Within PBEsol, a substitutional Fe impurity at the Si site in beta-Si₃N₄ (-2 charge state with 4 unpaired e⁻) (remark: its small supercell probably lowers the symmetry; sensitive to a small gap between the defect's levels) is found to have a spring constant along the Fe–N axis for each of the 3 nearest N atoms of 10.1 eV/Å² and a Fe–N stretching force constant for the 4th nearest N atom of 8.1 eV/Å².